Simulation summary

At the LDA (VWN) level, the (110) surface of MnZn (Pm-3m) (10.4 Å film) shows a total magnetic moment per atom of 1.52 μB/atom.
At the AM05 level, a fct PtFe(110) slab (film 7.6 angstroms in thickness) shows a total magnetic moment per atom of 1.71 μB/atom.
According to WC, a CoNi4(001) slab (C2/m) (film 15.7 angstroms in thickness) has a total magnetic moment per atom of 0.87 μB/atom.
According to PBEsol, HfVSe4 (C2/m) has a total magnetic moment per atom of 0.18 μB/atom.
At the r2SCAN level, Ru2PtCoAl2 (P4mm) shows a total magnetic moment per atom of 0.60 μB/atom.
According to PBEsol, a (111) surface slab of Fe (thickness ≈ 12 Å) has a total magnetic moment per atom of 2.27 μB/atom.
According to PBE, RuCoGeSi (P21) has a total magnetic moment per atom of 0.23 μB/atom.
At the LDA level, a (001) film of CoFe (about 8 Å thick ({110} on the underlying cubic axes), with Ru for the outermost Fe) shows a total magnetic moment per atom of 0.88 μB/atom.